When the point defect Ge_{Al} in AlGa₃N₄ (Pm) (1 in 4) is calculated with MACE-MPA-0 (machine-learned potential), the energy of substitution is 2.9 eV.
When the point defect Zr_{Nb} (site 2 of 4) in Nb₃Sb₄Ta (Cm) (1 in 12) is calculated with r2SCAN (remark: doubtful: it includes the strain energy of another functional's geometry), the energy of substitution is -1.0 eV.